ZrMo2NbN4 [P4/mmm]
functional: DFT-PBEsol
volume per atom: 10.5 Å³ per atom

HfZrRu2Sb2 [P-4m2], +1.2% uniaxial strain along [110]
functional: MACE-MPA-0 (machine-learned potential)
lowest zone-centre optic mode frequency (negative when imaginary): 92.92 1/cm

LaYInAl [F-43m], on the lattice of LaYInZn
functional: DFT-HSE06
remark: without LO-TO splitting
maximum zone-center phonon frequency (no LO-TO splitting): 211 1/cm

BaLuTe2 [P4/mmm]
functional: DFT-PBEsol
elastic stiffness constant C13: 3.46 GPa
elastic stiffness constant C33: 124.7 GPa
elastic stiffness constant C44: 8.93 GPa
Drude plasma energy ħω_p averaged over directions: 3.964 eV
intraband plasma energy for polarisation parallel to the basal plane: 3.951 eV
c-axis Drude plasma frequency: 3.990 eV

CsLi2F3 [I4/mmm]
functional: AM05
computed energy gap: 7.33 eV

ZrTiTe4 [C2/m], at 2 GPa
functional: LDA (VWN)
electronic density of states near the Fermi level (within about 0.2 eV): 0.406 states/eV per atom

SnZnS2 [P6_3mc]
functional: PBE0
computed energy gap: 1.63 eV

CuSbSe [Pmn21]
functional: DFT-r2SCAN
electronic density of states near the Fermi level (within about 0.2 eV): 0.330 states/eV per atom
Drude plasma energy ħω_p averaged over directions: 3.956 eV
(ρλ)_avg over directions: 20.56 10⁻¹⁶ Ω m²